Computed values

Within LC-ωPBE, a Si dangling bond (backed by two Si and one O) near the interface of SiO2 on Si(001) (model 3) (0.7 Å into the Si from interface 2, total charge 0, reaction: Si• + HF → Si-F + H) (remark: one path at one site in one model; the released atom ends up bonded, not free; not checked against measurements) is found to have a reaction energy of -0.71 eV. Within r2SCAN, a Si dangling bond (backed by three C) near the interface of SiO2 on the polar faces of 4H-SiC (0.8 Å into the 4H-SiC from interface 1, the Si face, (0001), of 4H-SiC against SiO2, total charge 0, reaction: Si-H → bare Si + H in a nearby bond) (remark: one path at one site in one model; the bonds that change differ from those named; the reactants have a lower arrangement; the same calculation in HSE06 missed its lab check) is found to have a reaction energy of 2.02 eV.